DFT results

Within r2SCAN shifted to the HSE06 gap, GdHoAg2O4 (space group P-3m1) is found to have an ordinary-ray index of refraction at a wavelength of 589 nm of 2.20 and a refractive index nc at 589 nm of 2.11.